Computed values

| Formula | Space group | Method | Computed smallest direct gap [eV] | experimental value |
|---|---|---|---|---|
| PbTiO3 | Amm2 | PBE0 | 4.567 | - |
| zincblende indium(III) phosphide | F-43m, no. 216 | GW (G₀W₀@PBE) | 1.195 | band gap 1.35 eV (sphalerite, at Γ) |
| BaHfSi3O9 | P-6c2 | HSE06@PBE | 6.726 | - |
| cubic perovskite CsCdF3 | Pm-3m | HSE03 | 6.389 | - |